Within r2SCAN+rVV10, the cubic CuI(111)A/Bi₂Se₃(0001) interface is found to have an ideal work of separation of 0.438 J m-2, a shortest distance across the interface of 2.39 Å and an interface dipole (ID) of -0.0108 eV.
Within r2SCAN+rVV10 with HSE06 band edges, Fm-3m TbN(100) on Immm Rb2PtS2(001) (remark: 4f levels left out) is found to have a band offset VBM(film) − VBM(substrate) of 0.179 eV and a band offset CBM(film) − CBM(substrate) of -1.50 eV.
Within r2SCAN, Ta₈ZnAl (No. 123) is found to have a magnetic moment per atom of 0.00 Bohr magnetons per atom.
La₂Y₂O₅(O₂) (No. 164) was studied in r2SCAN, where its density equals 5.73 g/cm³, its E_hull (compound itself excluded from the hull) equals 135 meV atom⁻¹ and its cohesive energy (E_coh) equals 6.61 eV/atom.